Computed values

Task: estimate the PET-OMat-S (machine-learned potential) result for BaSr2Cd intermetallic (I4/mmm, No. 139).
Answer: bulk modulus 13 GPa

Task: estimate the PBEsol result for V3HfCN3 (I4mm, No. 107).
Answer: bulk modulus 304 GPa

Task: estimate the PBEsol result for Ta3Nb2CN4 (P3m1, No. 156).
Answer: bulk modulus 340 GPa

Task: estimate the SevenNet-l3i5 (machine-learned potential) result for Nb4C2PS (P-6m2, No. 187).
Answer: bulk modulus 174 GPa

Task: estimate the r2SCAN result for Sn3As2Se6 (P-3).
Answer: bulk modulus 31 GPa

Q: What does r2SCAN give for BiSbSiO5 (Cm, No. 8)?
A: The bulk modulus is 76 GPa.

Task: estimate the HSE06 result for Pd3CuAg2 intermetallic (P-3m1, No. 164).
Answer: bulk modulus 128 GPa

Q: What does rVV10 give for MoZr2Se3Te3 (Cm, No. 8) (remark: not the ground state)?
A: The bulk modulus is 27 GPa.

Task: estimate the GAM result for LiIrSe2 (lithium iridium selenide) (P-3m1, No. 164).
Answer: bulk modulus 54 GPa

Task: estimate the PBEsol result for Nb4GaGeC2 (P-6m2).
Answer: bulk modulus 198 GPa

Task: estimate the PBEsol result for Hf2TiN (hafnium titanium nitride) (Immm, No. 71).
Answer: bulk modulus 165 GPa

Q: What does PET-OMat-S (machine-learned potential) give for NbW2AlN4 (niobium tungsten aluminum nitride) (P3m1, No. 156) (remark: doubtful: the cell is unstable against strain in DFT)?
A: The bulk modulus is 237 GPa.

Q: What does PBEsol give for AlPdAu6 intermetallic (I4/mmm, No. 139)?
A: The bulk modulus is 173 GPa.

Q: What does Stillinger-Weber (force field) give for Zn3S2Te (I-4m2, No. 119)?
A: The bulk modulus is 90 GPa.

Task: estimate the PBEsol result for Zn4TaPN6 (Cm, No. 8).
Answer: bulk modulus 169 GPa

Task: estimate the PBEsol result for MgCdZn2O4 (magnesium cadmium zinc oxide) (I-4m2, No. 119).
Answer: bulk modulus 166 GPa